First-principles data

r2SCAN predicts that MgAgYF<sub>6</sub> in #102 has a distance to the next valence band of 0.00 eV.
r2SCAN predicts that LaIrGa in P63/mmc has a wavelength (dip in reflectance) of 660 nm and a reflectance (dip in reflectance) of 46 %.
r2SCAN+rVV10 predicts that CH<sub>2</sub>ClI in #33 has a mean electron mass of 2.30 m_e.
r2SCAN+U predicts that BaCuPd2F8 in P-1 has a field gradient Vzz (Ba) of 16.3 ×10²¹ V/m², a field gradient's asymmetry (Ba) of 0.86, a quadrupole coupling size (Ba) of 92.8 MHz, a highest NQR line (Ba) of 51.8 MHz, a field gradient Vzz (Cu) of 21.1 ×10²¹ V/m² and a field gradient's asymmetry (Cu) of 0.88.